DFT results

[r2SCAN ΔSCF on r2SCAN+rVV10 geometries] bare anatase TiO2(101), surface Ti atom (bonded to 5 O, and to O of the adsorbate; 0.8 Å below the adsorbate-free surface's top heavy atom) beside intact adsorbed CoCp(CO)2, coverage 0.86 per nm² (remark: its lab check passed, but had no case like this; less sure, as electrons probably drifted into a level that the hole pulls down; less sure for a transition metal in a compound): Ti 2p3/2 core-level shift with respect to the substrate line = -0.22 eV, final-state contribution to the Ti 2p3/2 core-level shift relative to the substrate peak = 0.05 eV
[r2SCAN ΔSCF on r2SCAN+rVV10 geometries] pristine TiN (100) facet, surface Ti atom (bonded to 5 N, and to Cl of the adsorbate; level with the adsorbate-free surface's top heavy atom; one of 3 alike) beside intact adsorbed WOCl4, coverage 0.86 per nm² (remark: its lab check passed, but had no case like this): Ti 2p3/2 core-level shift with respect to the substrate line = 0.31 eV, Ti 2p3/2 XPS shift due to initial-state effects, measured from the substrate's own peak = 0.38 eV, final-state contribution to the Ti 2p3/2 core-level shift relative to the substrate peak = -0.07 eV